{"formula": "YbCmTe₃", "sg": "Cmcm", "xc": "r2SCAN+rVV10", "volume per atom [Å3/atom]": 31.9}
{"formula": "Sr₄Ag₂N", "sg": "I4/mmm", "xc": "DFT (r2SCAN)", "volume per atom [Å3/atom]": 30.8}